Simulation summary

| compound | case | theory | remark | result |
|---|---|---|---|---|
| amorphous InGaZnO4 of low density (5.53 g/cm³) | In atom (bonded to 6 O; to 5 O without the defect; 2.54 Å from the defect) at interstitial H (charge -1; as a hydroxyl; nearest metals In at 2.5 Å, Ga at 2.6 Å, In at 2.8 Å, In at 2.8 Å and Zn at 2.9 Å) | LAK on r2SCAN geometries | such values missed their lab check, which had only other elements; a learned potential made the glass; it may ionize in a larger cell; metals trap two of the electrons, and in HSE06 such forms are almost never as stable as charge +1 | ¹¹⁵In quadrupolar coupling constant C_Q 224 MHz |
| glassy SiO2 of low density | one Ar atom, at the bottleneck of one simulation cell, within a ring of 9 Si and 9 O, centered 2.78 Å from the nearest atom of the unperturbed glass, shortest contact Ar···O 2.93 Å | PBE0-D3(BJ) on r2SCAN+rVV10 geometries | not checked against measurements; the glass is a bond-switching model | percolation barrier for permeation through the glass, measured from the free gas 0.02 eV; migration barrier from the lowest-energy site to the highest saddle point on the most favorable path through the glass 0.25 eV |
| m-HfO2 | H_i-H_i, C1-symmetric defect with net charge 0 | RPBE at r2SCAN's lattice | - | H-H bond distance at the defect site 0.748 Å |
| CF3C(O)2CHC(O)CF(O)O* → CF3C(O)2CHC(O)CFO* + O* on Cu(111) | - | rev-vdW-DF2 | - | C-O bond length in the transition state (breaking bond) 1.70 Å; magnitude of the TS imaginary frequency with the slab atoms held fixed 288 1/cm; net atomic Bader charges summed over the adsorbate in the transition state -2.85 e; ΔZPE‡ (forward) -0.01 eV |
| Ru(0001), with a quarter layer of O in hcp hollows (2×2) | N atom (in C6H18N3Sn; bonded to 2 C and Sn, and to Ru of the surface) of reacted Sn(NMe2)4 (split into C6H18N3Sn (on Ru) and C2H6N (on Ru)), coverage 0.99 per nm² | r2SCAN+rVV10 | other products may be lower | length of the N–C bond 1.47 Å; length of the N–Sn bond 2.24 Å; bond length between adsorbate N and surface Ru 2.26 Å; height above the topmost non-hydrogen atom of the adsorbate-free surface 1.1 Å |
| Si | Au_Si-C_i, charge -2, spin 1/2, about Cs symmetry, nucleus: Si with 4 Si at 2.33 to 2.37 Å, 3.29 Å from the atom with the most spin, mean of 2 alike | r2SCAN on HSE06 geometries | another electronic state than HSE06's; the isotropic part lacks core polarization | isotropic part of the ²⁹Si hyperfine tensor -50.7 MHz; silicon-29 dipolar hyperfine coupling constant (A∥ − A_iso)/2 -2.87 MHz |